Simulation summary

TaNb3Sb4 in Pmm2
functional: DFT-r2SCAN
remark: without LO-TO splitting
highest zone-center phonon frequency: 233 cm-1

V6Co6C in Fd-3m
functional: DFT-PBE
net magnetic moment: 0.00 μB/atom

Sn4Ge7Si in P3m1, +1.5% shear strain between [0001] and [11-20]
functional: GFN1-xTB (tight binding)
energy relative to the unstrained cell: 0.331 meV/atom
shear stress: 0.266 GPa

Cu2AlGaO4 in P-3m1
functional: DFT-PBE
mean electron effective mass: 0.53 m_e

HfO₄Zr in No. 7
functional: HSE06@PBE
theoretical smallest direct gap: 5.785 eV

polar orthorhombic HfO₂ in No. 29, (001) plane strained biaxially by +0.75%
functional: DFT-PBEsol
lattice constant a: 5.270 Å
lattice constant b: 5.063 Å
lattice constant c: 5.021 Å
density: 10.44 g/cm³
mean distance to the nearest neighbour: 2.074 Å
shortest distance from O to its first shell of neighbours: 2.047 Å
experiment: unstrained HfO2 (phase not stated): density 10.2 g/cm³

O₄Sn₃Zn in No. 99
functional: MACE-MPA-0 (machine-learned potential)
remark: doubtful: it includes the strain energy of another functional's geometry
formation energy: -1.33 eV/atom

MgMoO₆Pb₂ in No. 225
functional: DFT-PBE
formation energy: -1.77 eV/atom